Computed values

Compound; Symmetry; Case; Theory; Remark; Result
HfO2:La,Ti (P21/c monoclinic), La on 12.5% and Ti on 6.25% of cation sites, compensating vacancies on 3.12% of O sites; -; fully relaxed, single Hf26La4Ti2O62 SQS; DFT (PBEsol); not checked against measurements; "min(a_pc, b_pc, c_pc) 5.145 Å; intermediate pseudocubic lattice parameter 5.198 Å; longest pseudocubic lattice parameter 5.322 Å"
AlNi; Pm-3m; freestanding 0.61-nm-thick (110)-oriented thin film, thickness: 3 atomic layers, top-side adsorbate: ordered N at 8.6 atoms/nm², temperature: 300 K, transport direction: [1-10]; r2SCAN meta-GGA; "not checked against measurements; the adsorbed layer is unstable against desorbing as molecules"; "ballistic electrical conductance per unit transverse length 3.88 G₀/nm; conductance per unit cross-section in the ballistic limit 0.495 ×10¹⁵ S/m²; ballistic conductance per area normalized to the bulk value 0.482; fraction of bulk conductivity at the same constant scattering time 0.194; ballistic conductance ratio G/G_clean (same crystallographic direction) 0.581"
pristine Ru(0001); -; inhibitor layer of bis(dimethylamino)dimethylsilane (bound by SiMe2(NMe2)2 → SiC6H17N2* + ½ H2), simulation cell cross-section 1.57 nm²; rev-vdW-DF2//r²SCAN+rVV10; r2SCAN+rVV10 missed its lab check on layers' densities and losses; saturation coverage, until sites run out or further molecules gain over 1.5 eV less than the first 1.9 molecules per nm²
bare (0001)-oriented α-Al2O3 substrate; -; ordered monolayer of the carboxylic acid C12H24O3 (R-COOH → RCOO* + H*, R = 11-hydroxyundecyl, H* on a surface anion), 2.56 molecules per square nanometre, with 1 in the computational cell; r²SCAN+rVV10 on rev-vdW-DF2 geometries; "this kind of calculation missed its lab check; such changes were mostly too negative"; work function shift ΔΦ on coating (vacuum-level step, excluding band bending) -1.84 eV
hafnon (HfSiO4); -; H-P pair (H(i)–P(Si)), ground-state configuration in each charge state; DD-r²SCAN; "the pair may not be bound; not checked against measurements"; "min eig(P_ij), elastic dipole tensor, q = +2, E_F − E_VBM = 0 (positive for expansion) -1.8 eV; middle of the three eigenvalues of the elastic dipole P, charge state q = +2, Fermi level pinned at the VBM, P > 0 for expansion -0.5 eV; most positive principal value of the elastic dipole tensor for charge state +2, Fermi level pinned at the VBM (positive for an expansive defect) 5.6 eV"
H-covered Si(001)-2×1 with rebonded SB steps; -; reaction SiHCl(g) + H* → SiH2Cl* (insertion in a surface bond) at a surface Si atom that is rebonded to a step, 4.73 nm² cell; HSE06-D3(BJ)//r²SCAN+rVV10 with a ωB97M-V cluster correction; "not checked against measurements; other bonds change too; the product isn't quite the equation's"; reaction energy ΔE, separated reactants → product -0.72 eV
gaseous IrBr4⁻; -; triplet, anion of: iridium tetrabromide; ωB97X-D3(BJ); -; "charge on the Ir atom from Hirshfeld population analysis (HPA) 0.12 e; per-atom Br Hirshfeld charge -0.28 e; Ir Hirshfeld spin population 1.49; Hirshfeld N_α − N_β for each Br atom 0.13"
pristine Cu(111); -; "bis(ethylcyclopentadienyl)ruthenium adsorbed on a full inhibitor layer of acetylacetone (enol) (bound by Hacac → C5H7O2* + ½ H2; 2.7 per nm²), less one molecule per cell,, simulation cell cross-section 1.48 nm²"; transition-state theory on r²SCAN+rVV10; "not checked against measurements; the inhibitors move aside, over an unknown barrier; with estimated vibrations"; "Arrhenius activation energy of molecular desorption at 250 °C 0.92 eV; log10 of the prefactor of molecular desorption in s⁻¹ at 250 °C 18.2; log10(k_des/s⁻¹) for molecular desorption at 150 °C 7.2; log10(k_des/s⁻¹) for molecular desorption at 250 °C 9.3; log10(k_des/s⁻¹) for molecular desorption at 350 °C 10.8"
ZrO2 (Pca2₁) doped with Ti at 6.25% of the cation sublattice; -; on a (001) polar-phase template at +2% epitaxial strain, in its own energetically favored orientation, one Zr30Ti2O64 quasirandom configuration; DFT-LDA; not checked against measurements; energy relative to the polar orthorhombic Pca2_1 film -9.9 meV per formula unit
one Ru atom on free-standing pristine monolayer 1T-HfS2; -; -; rev-vdW-DF2 on r²SCAN+rVV10 geometries; "not checked against measurements; assumes that the spin changes freely"; barrier to cross the sheet from its landing position 2.14 eV
a-SiO2 at a surface coverage of 4.1 OH/nm²; -; reaction O-H* + Si2H6 → O-SiH2(SiH3)* + H2 (first ligand exchange), slab area 1.45 nm² per cell; r²SCAN+rVV10; one patch of a glass that a learned potential made; "ZPVE correction to ΔE‡ referenced to the adsorbed reactants -0.12 eV; ZPE correction to the TS energy (relative to separated reactants) -0.09 eV; zero-point correction to the adsorption energy of the unreacted molecule 0.03 eV; ZPE(separated products) − ZPE(separated reactants) -0.17 eV"
C54 TiSi2; -; top-surface normal (110), J in the surface plane, J ⊥ [1-10], single crystal, p = 0, cell setting a < b < c; r²SCAN + a Boltzmann size-effect model; "not checked against measurements; its bulk resistivity comes from a calculation that missed its lab check"; "295 K resistivity of a square nanowire, 5 nm × 5 nm cross-section 36.0 μΩ·cm; 295 K resistivity of a square nanowire, 10 nm × 10 nm cross-section 23.7 μΩ·cm; 295 K resistivity of a square nanowire, 20 nm × 20 nm cross-section 17.5 μΩ·cm"
Ir(111), with a quarter layer of O in fcc hollows (2×2); -; "B atom (in B2H4; bonded to 2 H and B, and to O and Ir of the surface) of reacted B2H6 (split into B2H4 (on Ir and O) and 2 × H (on Ir)), coverage 0.98 per nm²"; PBEsol ΔSCF on r²SCAN+rVV10 geometries; "its lab check passed, but had no case like this; other products may be lower"; binding energy E_b of the boron 1s level with respect to the Fermi energy after calibration to one experimental line 190.13 eV
otherwise hydrogen-covered germanium (110) surface; -; reaction Ge2H6(g) → Ge2H5* + H* (dissociative adsorption) at two bonded surface atoms (bare Ge and bare Ge), periodic surface cell, 1.36 nm²; r²SCAN+rVV10; this method missed its lab check on barriers; "activation energy with respect to the adsorbed reactant 0.70 eV; transition-state energy relative to the separated reactants 0.25 eV; reverse reaction barrier 2.08 eV; overall barrier height, largest energy difference between any state and a later, higher one 0.70 eV"
4H-SiC; -; interstitial W atom (W(i)), 4H polytype, charge +2, atom: Si with 3 C at 1.76 to 1.92 Å and 1 W at 2.24 Å, 2.2 Å from the defect; r²SCAN ΔSCF; "such values missed their lab check; the frozen core may make Si's shifts 10 to 20% too large"; "Si 2p core-level shift relative to the same site in the perfect crystal 1.01 eV; Si 2p core-level shift with respect to the site-averaged pristine bulk value 1.03 eV; initial-state Si 2p binding-energy shift with respect to the corresponding site in the pristine crystal 1.33 eV; ΔE_B(Si 2p) due to final-state effects (vs. the same site in the pristine host) -0.32 eV"
N_O in amorphous In-Zn oxide (In:Zn = 1:3); -; at the oxygen position bound to zinc at 1.98, 2.03 and 2.04 Å and to indium at 2.06 Å before defect formation; r2SCAN meta-GGA; "a learned potential made the glass; not checked against measurements, and a related check on crystals missed; a single hole may be bound too weakly; one site in one model"; "trap depth E_c − E_t (0/1+) 0.47 eV; trap depth E_c − E_t (1−/0) 0.19 eV; trap level E_t − E_v (0/1+) 0.37 eV; trap level E_t − E_v (1−/0) 0.65 eV"
the reaction Cu(acac)2(g) + 4 AlH3(N(CH3)3)(g) → CuAl2(s) + 2 AlH2(acac)(g) + 4 N(CH3)3(g) + 4 H2(g); -; acac: acetylacetonate; rev-vdW-DF2; this method missed its lab check, putting depositions too far uphill; "ΔE_rxn (electronic) -3.82 eV; Gibbs free energy of reaction at 200 °C and 1 bar partial pressure of each gas -7.05 eV; Gibbs free energy of reaction at 300 °C and 1 bar partial pressure of each gas -7.67 eV; Gibbs free energy of reaction at 400 °C and 1 bar partial pressure of each gas -8.29 eV"
gas-phase silylation Cu(iPr-amd) + Si2H6 → Cu(SiH3) + SiH3N(C(CH3)(NCH(CH3)2))(CH(CH3)2); -; iPr-amd: N,N'-diisopropylacetamidinate; PW6B95-D3(BJ)//ωB97X-D3(BJ); not checked against measurements; singlet TS enthalpy relative to isolated reactants (T = 298 K) -46.9 kJ/mol
V_O in an Mo(110)/m-HfO2(010)/Mo(110) stack with 5.6 extra O atoms per nm²; -; in monoclinic HfO2, 7.3 Å from the outermost electrode layer at interface 2, site with 3 Hf nearest neighbours, areal density 9.4×10¹³ cm⁻²; LAK; "one site in one model; another charge is nearly as low"; "equilibrium defect charge state at the electrode's Fermi level 0.00 e; Bader electron transfer from the defect to the electrode 0.01"
Σ29(423)[11-2] symmetric tilt GB in fcc Ag; -; -; r2SCAN meta-GGA; not checked against measurements; "W_sep referenced to bulk-cut surfaces after relaxation 1.55 J/m2; perfect-crystal cleavage energy for the planes of the boundary 2.08 J/m2"
P2(ads) on IrAl(110) with Al/Ir termination; -; -; rev-vdW-DF2; an adsorbate's atoms are at most weakly bonded to each other; "net QTAIM charge on the adsorbate -0.56 e; ΔWF on adsorption, 1.02 nm² per adsorbate 0.04 eV; highest harmonic wavenumber of the adsorbate 340 cm-1"
loss of one CH3CH(CH2)CH3 ligand from Ru(CH3CH(CH2)CH3)F4* to form RuF4* and CH3CH(CH2)CH3* on aluminum-terminated RuAl(100); -; -; harmonic transition-state theory on optB88-vdW//rev-vdW-DF2; "the same calculation in rev-vdW-DF2 missed its lab check on barriers; only an estimate, as no saddle converged"; "200 °C forward rate constant, log10(k/s⁻¹) -4.3; 300 °C forward rate constant, log10(k/s⁻¹) -1.1; 400 °C forward rate constant, log10(k/s⁻¹) 1.2; log10 of the reverse rate constant in s⁻¹ at 300 °C, per site at unit coverages -4.7"
rs-AlN with 12.5 cation% Ca and 12.5 cation% Ti; -; fully relaxed, single Al36Ca6Ti6N48 SQS; r²SCAN+rVV10; -; "CN_eff(Al) 5.7; average bond length of Al 2.051 Å; CN_eff(Ti) 5.7; average bond length of Ti 2.067 Å; CN_eff(Ca) 5.9; average bond length of Ca 2.240 Å"
gas-phase ion-pair formation e⁻ + Hf(NH2)3(NMe2) → Hf(NH2)2(NMe2)⁺ + NH2⁻ + e⁻; -; -; r²SCAN-D4//ωB97X-D3(BJ); not checked against measurements; thermodynamic threshold energy at 0 K 9.44 eV
SiH3N(C(CH3)(NCH3))(CH3) adsorbed on Si-terminated IrSi(011) (axes b < a < c); -; -; RPBE//rev-vdW-DF2; "the same calculation in rev-vdW-DF2 missed its lab check; some starts fell apart, so it may be short-lived"; "adsorption energy (negative values indicate binding) -0.25 eV; formation energy ΔE_f with respect to gaseous CH4, NH3, SiH4 and H2 5.02 eV"
gaseous OsO; -; name: osmium monoxide; ωB97M-V//ωB97X-D3(BJ); "a ground state's spin is unsure; spin-contaminated; lacks the spin-orbit correction"; "Os 6s character of the orbital vacated on vertical ionization 66 %; Os 5d character of the orbital vacated on vertical ionization 26 %; O 2p character of the orbital vacated on vertical ionization 5 %; r.m.s. radius of the orbital that loses an electron on vertical ionisation 1.6 Å"
neutral loss of CO on electron ionization of gaseous MnCl(CO) (products: MnCl⁺ + CO + 2 e⁻); -; -; CCSD(T)//ωB97X-D3(BJ); "not checked against measurements; spin-contaminated"; thermodynamic threshold energy at 0 K 8.27 eV
formation of 2 NH2* from N2H4* on Mo(110) at a precoverage of 1.7 (CH3)3CN nm⁻²; -; cell cross-section 1.75 nm^2; harmonic transition-state theory on RPBE//rev-vdW-DF2; -; "200 °C forward rate constant, log10(k/s⁻¹) 11.8; 300 °C forward rate constant, log10(k/s⁻¹) 12.1; 400 °C forward rate constant, log10(k/s⁻¹) 12.3; log10 of the reverse rate constant in s⁻¹ at 300 °C, per site at unit coverages -12.5"
Al0.67Sc0.33N (wurtzite), In content 16.7% of cation sites; -; fully relaxed, single Al24Sc16In8N48 SQS; DFT (PBEsol); -; piezoelectrically stiffened longitudinal sound velocity along the c axis 7.49 km s⁻¹
1L-GeS in the SnS-type phase; -; at -2% biaxial strain, in a form with the polar displacement turned along the zigzag axis, on the polar form's lattice; r²SCAN+rVV10; "not checked against measurements; the gap closes away from the polar form, so it's sensitive to the k-mesh"; relative energy E_rel with the polar configuration as reference 773.01 meV per 4-atom cell
gaseous Ru(cod)(CO)3; -; 10 Pa in 100 Pa of N2, cod: 1,5-cyclooctadiene; unimolecular rate theory on PBE0-D3(BJ); "the same calculation in ωB97M-V missed its lab check on main-group rates; faster routes may be missing"; "upper bound on the total one-step unimolecular decomposition rate constant, as log10(k/s⁻¹), at 100 °C -2.8; upper bound on the total one-step unimolecular decomposition rate constant, as log10(k/s⁻¹), at 200 °C 1.6; upper bound on the total one-step unimolecular decomposition rate constant, as log10(k/s⁻¹), at 300 °C 4.5; upper bound on the total one-step unimolecular decomposition rate constant, as log10(k/s⁻¹), at 400 °C 6.2; lower bound on decomposition temperature T_dec, defined by a total one-step unimolecular rate of 0.01 s⁻¹ 115 °C"
Si(OSiH3)3–CH3 + H3PO4 (aqueous Si–C cleavage, low-k organosilicate cluster model); -; direct reaction in 1 M etchant without forming an adduct, 3 extra explicit solvent waters; r²SCAN-D4/SMD//B3LYP-D4; "this method missed its lab check; the change with temperature is unreliable"; "common logarithm of the transition-state theory (TST) rate per bond per second in 1 molar etchant at 80 °C -15.0; common logarithm of the transition-state theory (TST) rate per bond per second in 1 molar etchant at 160 °C -11.9"